Simulation summary

With r2SCAN with HSE06 band edges, we obtain for Ba_Zn in SnZn2O4 in #91 (4c site, 4-fold coordinated by oxygen, average site–O distance 1.99 Å) a highest stable charge state of 1 e and a lower limit of the stable charge states of 0.00 e.
With r2SCAN with HSE06 band edges, we obtain for As_O in monoclinic HfO2 (Wyckoff position 4e, coordinated by 3 Hf and 1 O at an average distance of 2.19 Å) (remark: a further charge may be stable; this method missed its lab check) a highest stable charge state of 7 e.
Calculations on W_i in Zn3MgSe4 in #215 (ordered phase of the alloy) with HSE06 (remark: a lower state may be missing; this method missed its lab check) yield a highest stable charge state of 3 e and a lower limit of the stable charge states of 0.00 e.
With r2SCAN+rVV10 with HSE06 band edges, we obtain for Au on Mg's site in MgZnSe2 in P-4m2 (an ordered alloy) (remark: a further charge may be stable; this method missed its lab check) a highest stable charge state of 0.00 e and a lower limit of the stable charge states of -1 e.
Calculations on Ru_i in Ge4Se3S in #2 (ordered phase of the alloy) with HSE06 (remark: a lower state may be missing; this method missed its lab check) yield a highest stable charge state of 2 e and a lower limit of the stable charge states of -2 e.
Calculations on Fe_Pb in TiZrPb2O6 in #160 (3a site, CN = 9 (O), d_avg = 2.77 Å) with DD-RSH-CAM (remark: a lower state may be missing; a further charge may be stable; this method missed its lab check) yield a highest stable charge state of 3 e.
Calculations on Mo_In in Al3InAs4 in #215 (ordered phase of the alloy) with HSE06 yield a highest stable charge state of 1 e and a lower limit of the stable charge states of -1 e.
With r2SCAN with HSE06 band edges, we obtain for Pb_Zn in ZnMgO2 in #26 (ordered phase of the alloy) (remark: a further charge may be stable) a highest stable charge state of 2 e and a lower limit of the stable charge states of 0.00 e.
Calculations on Zn_i in Al3GaP4 in #215 (ordered phase of the alloy) with DD-RSH-CAM (remark: a further charge may be stable; a lower state may be missing; this method missed its lab check) yield a highest stable charge state of 2 e.
Calculations on S_Sb in Al2SbAs in #115 (ordered phase of the alloy) with HSE06 (remark: this method missed its lab check) yield a highest stable charge state of 1 e and a lower limit of the stable charge states of 0.00 e.
With DD-RSH-CAM, we obtain for Na_i in Al8SbAs7 in #216 (ordered phase of the alloy) (remark: a lower state may be missing; this method missed its lab check) a highest stable charge state of 1 e and a lower limit of the stable charge states of 0.00 e.
Calculations on Pt_Si in Si2CN4 in #41 with DD-RSH-CAM (remark: a charge may not be stable; the carriers may be the host's own) yield a highest stable charge state of 2 e.
Calculations on Na_In in AlInP2 in #115 with r2SCAN with HSE06 band edges (remark: a further charge may be stable) yield a highest stable charge state of 1 e and a lower limit of the stable charge states of -2 e.
With HSE06, we obtain for C on O's site in Dy2O3 in Ia-3 a highest stable charge state of 6 e.
With r2SCAN+rVV10 with HSE06 band edges, we obtain for Mg_Sb in stibnite Sb2S3 in #62 (4c site, 6-fold coordinated by sulfur, average site–S distance 2.84 Å) (remark: this method missed its lab check) a highest stable charge state of 1 e and a lower limit of the stable charge states of -1 e.
With HSE06, we obtain for Mg_Sb in orthorhombic Sb2Se3 in #62 (4c site, 6-fold coordinated by selenium, average site–Se distance 2.95 Å) (remark: not checked against measurements) a highest stable charge state of 1 e and a lower limit of the stable charge states of -1 e.
With HSE06, we obtain for Au_i in rhombohedral AlLaO3 in #167 (remark: a further charge may be stable; a lower state may be missing; this method missed its lab check) a highest stable charge state of 3 e.
With r2SCAN+rVV10 with HSE06 band edges, we obtain for Be_Bi in tellurobismuthite (Bi2Te3) (remark: this method missed its lab check) a highest stable charge state of 0.00 e and a lower limit of the stable charge states of -1 e.
Calculations on Sb on Ga's site in luzonite Ga3AlAs4 in P-43m (an ordered alloy) with r2SCAN with HSE06 band edges yield a highest stable charge state of 2 e and a lower limit of the stable charge states of 0.00 e.
Calculations on Pt on Al's site in Ga3AlP4 in P-43m (an ordered alloy) with HSE06 yield a highest stable charge state of 1 e.
Calculations on Rh_Y in Al3YN4 in #8 (ordered phase of the alloy) with DD-RSH-CAM (remark: a charge may not be stable; the carriers may be the host's own) yield a highest stable charge state of 4 e.
Calculations on Ar_i in cubic BP with r2SCAN with HSE06 band edges (remark: the carriers may be the host's own; a lower state may be missing) yield a highest stable charge state of 1 e and a lower limit of the stable charge states of 0.00 e.
With HSE06, we obtain for CH3 on Te's site in free-standing monolayer 2H-MoTe2 a most positive stable charge state of 1 e and a lower limit of the stable charge-state range of -1 e.
With HSE06, we obtain for Sr_Zn in zinc blende ZnTe (remark: a charge may not be stable; a further charge may be stable) a highest stable charge state of 2 e and a lower limit of the stable charge states of 0.00 e.
With HSE06, we obtain for Se_P in zinc blende AlP in #216 (remark: a further charge may be stable; this method missed its lab check) a highest stable charge state of 1 e and a lower limit of the stable charge states of 0.00 e.
With r2SCAN+rVV10 with HSE06 band edges, we obtain for vanadium substituting for Al in AlIn3As4 in #215 (ordered phase of the alloy) (remark: a charge may not be stable; this method missed its lab check) a highest stable charge state of 1 e and a lower limit of the stable charge states of 0.00 e.
Calculations on Cd on Ga's site in Ga7AlAs8 in F-43m (an ordered alloy, on the 24g site with 4 As neighbours at a mean 2.46 Å) with HSE06 (remark: not checked against measurements) yield a highest stable charge state of 0.00 e and a lower limit of the stable charge states of -1 e.
With HSE06, we obtain for interstitial Li in AlSb in F-43m (remark: a lower state may be missing; this method missed its lab check) a highest stable charge state of 1 e and a lower limit of the stable charge states of 0.00 e.
With DD-RSH-CAM, we obtain for Ba on Ge's site in rutile GeO2 in P42/mnm a highest stable charge state of 1 e and a lower limit of the stable charge states of -2 e.
With HSE06, we obtain for As_Te in Bi3SbTe6 in #166 (ordered alloy, 3-fold Bi-coordinated 6c site, mean host bond length 3.07 Å) (remark: this method missed its lab check) a highest stable charge state of 0.00 e and a lower limit of the stable charge states of -1 e.
Calculations on B on P's site in InAl3P4 in P-43m (an ordered alloy) with HSE06 (remark: a charge may not be stable) yield a highest stable charge state of 1 e.
With DD-RSH-CAM, we obtain for Co_i in zinc blende ZnS in #216 (remark: a lower state may be missing; a further charge may be stable; this method missed its lab check) a highest stable charge state of 2 e and a lower limit of the stable charge states of 0.00 e.